Computed values

With r2SCAN, we obtain for cubic intermetallic Au₂TiAl in Fm3̄m an energy of formation of -0.46 eV/atom.

Calculations on orthorhombic intermetallic Mg₂Hf₃Ag₂ in Cmmm with r2SCAN yield an energy of formation of -0.03 eV/atom.